FeB-type titanium monoboride
functional: DFT (r2SCAN)
mean phonon frequency (Ti): 282 cm-1
mean phonon frequency (B): 576 cm-1

Na2MnP2O7 (disodium manganese diphosphate) (#2)
functional: r2SCAN+U
mean phonon frequency (Na): 164 cm-1
mean phonon frequency (Mn): 190 cm-1
mean phonon frequency (P): 639 cm-1
mean phonon frequency (O): 496 cm-1

Ti(IO3)4 (P-1)
functional: r2SCAN+rVV10
mean phonon frequency (Ti): 296 cm-1
mean phonon frequency (I): 192 cm-1
mean phonon frequency (O): 412 cm-1

Zn2Mo3N (#213)
functional: DFT (r2SCAN)
mean phonon frequency (Mo): 172 cm-1
mean phonon frequency (Zn): 180 cm-1
mean phonon frequency (N): 524 cm-1